Computed values

According to r2SCAN+rVV10, MoSn3As6 in P21 has an atomic volume of 24.1 Å3/atom.

According to r²SCAN, FeHSe2 in Pca21, orthorhombic has an atomic volume of 16.7 Å3/atom.

At the r²SCAN level, Mn4MoTa in F-43m, cubic shows an atomic volume of 14.1 Å3/atom.

At the r²SCAN level, CoTaSi2 in Immm, orthorhombic shows an atomic volume of 12.8 Å3/atom.

According to r2SCAN+rVV10, SnCr2Se5 in P21/m, monoclinic has an atomic volume of 22.3 Å3/atom.

At the r²SCAN level, Cs2ZnMn2TeF6 in C2221 shows an atomic volume of 18.4 Å3/atom.

According to r2SCAN+rVV10, ZnNiAsBr in P-3m1, trigonal has an atomic volume of 18.4 Å3/atom.

At the r2SCAN+rVV10 level, RuTi2O7 in P21/c, monoclinic shows an atomic volume of 10.5 Å3/atom.